| compound | system | method | remark | result |
|---|---|---|---|---|
| AlCl3 adsorbed on α-cristobalite SiO2(101) with 4.9 Cl per nm² | coverage 0.61 per nm², intact | rev-vdW-DF2//r2SCAN+rVV10 | not checked against measurements | adsorption energy (against half a free Al2Cl6 molecule) 0.13 eV |
| AlMe3 adsorbed on bare amorphous Al2O3 | coverage 0.90 per nm², intact | RPBE-D3//r2SCAN+rVV10 | not checked against measurements; one small patch, and a learned potential made the glass; at best metastable, as a reacted form is lower in r2SCAN+rVV10 | adsorption energy (against half a free Al2Me6 molecule) -1.84 eV |